At the r2SCAN level, CoNi2Pt6 [Fmmm] shows an elastic constant (C11) of 349 GPa, an elastic constant (C12) of 195 GPa, an elastic constant (C13) of 199 GPa, an elastic constant (C22) of 314 GPa, an elastic constant (C23) of 194 GPa and an elastic constant (C33) of 351 GPa.
According to r2SCAN, rhombohedral Pd6PtSi [R-3, #148] has an elastic constant (C15) of 2.9 GPa.
At the r2SCAN level, monoclinic Nb4Ir3Pt [P2/m, #10] shows an elastic constant (C44) of 79.0 GPa, an elastic constant (C55) of 138 GPa, an elastic constant (C66) of 109 GPa, an elastic constant (C15) of 4.1 GPa, an elastic constant (C25) of 26.5 GPa and an elastic constant (C35) of 4.6 GPa.
According to r2SCAN, tetragonal magnesium cyanamide (MgCN2) [I-42d, #122] has an elastic constant (C11) of 62.1 GPa, an elastic constant (C12) of 36.5 GPa, an elastic constant (C13) of 80.8 GPa, an elastic constant (C33) of 219 GPa, an elastic constant (C44) of 20.3 GPa and an elastic constant (C66) of 10.0 GPa.